DFT results

[transition-state theory on HSE06-D3(BJ)//r2SCAN+rVV10] a-HfO2 with a surface OH coverage of 6.7 per nm², reaction O-[C3H9Si]* + Hf(NO3)4 → O-Hf(NO3)3* + [C3H9Si]NO3 at a full inhibitor layer of (dimethylamino)trimethylsilane (bound by SiMe3(NMe2) + H* → SiC3H9* + C2H7N; 2.5 per nm²), 1.19 nm² cell, gas at 10 Pa (remark: not checked against measurements; one patch of a glass that a learned potential made; with estimated vibrations): log10 of the net rate per site in s⁻¹, ignoring competing reactions (150 °C) = -23.1, log10 of the net rate per site in s⁻¹, ignoring competing reactions (250 °C) = -19.4, log10 of the net rate per site in s⁻¹, ignoring competing reactions (350 °C) = -16.9
[optB88-vdW//r2SCAN+rVV10] clean Cu(111), H2O adsorbed on a full inhibitor layer of diethyl sulfide (bound by Et2S → C4H9S* + ½ H2; 2.7 per nm²), 1.48 nm² cell (remark: r2SCAN+rVV10 missed its lab check on layers' densities and losses): molecular adsorption energy (negative if bound) = -0.40 eV
[optB88-vdW//r2SCAN+rVV10] (2×2)-O/Ru(0001) with 1/4 ML of O at hcp sites, reaction MoO2Cl2 → MoO2Cl* + Cl* at a full inhibitor layer of aniline (bound by aniline → C6H6N* + ½ H2; 4.0 per nm²), 1.76 nm² cell (remark: not checked against measurements; the inhibitors move aside, over an unknown barrier): reaction energy (from the separated reactants to the adsorbed products) = 0.24 eV
[transition-state theory on rev-vdW-DF2//r2SCAN+rVV10] clean (100) surface of TiN, reaction [C5H7O2]* + Zr(NMe2)4 → NMe2* + [C5H7O2]Zr(NMe2)3* (Zr(NMe2)4 = tetrakis(dimethylamido)zirconium) at a full inhibitor layer of acetylacetone (enol) (bound by Hacac → C5H7O2* + ½ H2; 3.4 per nm²), less one molecule per cell,, 1.78 nm² cell, gas at 10 Pa (remark: not checked against measurements; from a constrained structure, not a true saddle; other bonds change too; the product can fall back, so it assumes a further step that takes 1 s; the top may be a constrained point on the way into the layer; with estimated vibrations): log10 of the net rate per site in s⁻¹, ignoring competing reactions (150 °C) = -22.6, log10 of the net rate per site in s⁻¹, ignoring competing reactions (250 °C) = -21.2
[r2SCAN+rVV10] methylated amorphous SiO2 (a model of SiOCH), with 2.8 Si-CH3 and 1.4 OH per nm², TiI4 adsorbed on a full inhibitor layer of (dimethylamino)trimethylsilane (bound by SiMe3(NMe2) + H* → SiC3H9* + C2H7N; 0.7 per nm²), 1.45 nm² cell (remark: one patch of a glass that a learned potential made; the slab may have a lower form): shortest distance from the molecule's I to the surface's Si = 3.98 Å, height of the precursor's Ti above the undisturbed layer's top heavy atom = -0.3 Å, net Bader charge of the adsorbed molecule = 0.06 e
[r2SCAN+rVV10] clean W(110), reaction Hf(NMe2)4 → Hf(NMe2)3* + NMe2* (Hf(NMe2)4 = tetrakis(dimethylamido)hafnium) at a full inhibitor layer of 1-hexene (bound by BuCHCH2 → C6H11* + ½ H2; 3.4 per nm²), less one molecule per cell,, 1.48 nm² cell (remark: not checked against measurements): transition-state energy (relative to the separated reactants) = 0.96 eV, activation barrier (from the adsorbed state) = 1.90 eV, shift of the transition-state energy by the inhibitor (inhibited less uninhibited surface, each at its best site) = 4.55 eV, reaction energy (from the separated reactants to the adsorbed products) = 0.79 eV